AlVO4 [P-421m, #113] was studied in r2SCAN (remark: doubtful: it includes the strain energy of another functional's geometry), where its formation energy equals -2.71 eV per atom.
LuPb2AsSe6 [P4/mmm, #123] was studied in revTPSS (remark: doubtful: it includes the strain energy of another functional's geometry), where its formation energy equals -0.38 eV per atom.
ordered SrAgSi0.5Ge0.5 [Pmm2, #25] was studied in PET-OMat-S (machine-learned potential) (remark: doubtful: it relaxed to a cell whose proportions differ from the given one's by over 8%), where its formation energy equals -0.38 eV per atom.
Within PBEsol, Cs2PbSnBr5Cl [Amm2, #38] is found to have a formation energy of -1.40 eV per atom.
NaAgMnF6 [P42nm, #102] was studied in PBE+U, where its formation energy equals -2.43 eV per atom.
Within SevenNet-0 (machine-learned potential), TiSiO4 [Cmmm] is found to have a formation energy of -2.81 eV per atom.
LaYbTi2O6 [P4/mmm, #123] was studied in MACE-MPA-0 (machine-learned potential), where its formation energy equals -3.40 eV per atom.
TiW [P4/mmm] was studied in PET-OMat-S (machine-learned potential), where its formation energy equals 0.15 eV per atom.
Within LDA, rutile MoO2 [P42/mnm] is found to have a formation energy of -2.34 eV per atom. In the lab, it shows a formation enthalpy of -130 kcal/mol (tetragonal, TiO2 type, 298 K).
Within PBEsol, SnCSi2O8 [P3m1, #156] is found to have a formation energy of -1.88 eV per atom.
Ba2TiPbO6 [Amm2, #38] was studied in TPSS (remark: doubtful: it includes the strain energy of another functional's geometry), where its formation energy equals -2.43 eV per atom.
Within SCAN, Sr2ZrPbO6 [P4/mmm] (remark: doubtful: it includes the strain energy of another functional's geometry) is found to have a formation energy of -2.73 eV per atom.
WMoAl10 [P312] was studied in PBEsol, where its formation energy equals -0.20 eV per atom.
Within PBE, Y3Co3As4 [I-43d, #220] is found to have a formation energy of -0.75 eV per atom.
Within r2SCAN+rVV10, Li2ZrWO6 [P4/m] is found to have a formation energy of -2.66 eV per atom.
FeCo9 [P-6m2] was studied in PBE, where its formation energy equals 0.02 eV per atom.
AgCuAs2Te2 [Pmn21, #31] was studied in PBE, where its formation energy equals -0.01 eV per atom.
Within PBEsol, CoCu [Pm-3m, #221] is found to have a formation energy of 0.27 eV per atom.
Within PBEsol, ScIn2AlO6 [R3] is found to have a formation energy of -2.44 eV per atom.
Within PBEsol, W2MoCrN4 [P-3m1, #164] (remark: doubtful) is found to have a formation energy of -0.56 eV per atom.
Within PBEsol, Na2Li2TeSe [R3m] is found to have a formation energy of -0.99 eV per atom.
β-MoGe2 [I4/mmm, #139] was studied in PBEsol, where its formation energy equals -0.24 eV per atom.
Ga4SbP3 [P-43m] was studied in PBE+D2 (remark: doubtful: it includes the strain energy of another functional's geometry), where its formation energy equals -0.30 eV per atom.
Within r2SCAN+D3(BJ), InB5N4P2 [Amm2, #38] (remark: doubtful: it includes the strain energy of another functional's geometry) is found to have a formation energy of -0.08 eV per atom.